DFT results

Formula & Space group & Functional & Result \\
\hline
RhSrLiF$_{6}$ & P312 & HSE & calculated E$_{gap}$ 4.67 eV \\
Sn$_{2}$InCeBr$_{8}$ & P2/m & HSE & calculated E$_{gap}$ 2.53 eV \\
Cu$_{2}$GdLiAs$_{2}$ & P-3m1 & r²SCAN & formation energy per atom -0.81 eV per atom \\
FeMg$_{10}$O$_{11}$ & P-1 & r2SCAN+U & hole effective mass at 9° from the b axis 8.4 m₀; valence-band hole effective mass at an angle of 17° to a 17 m₀ \\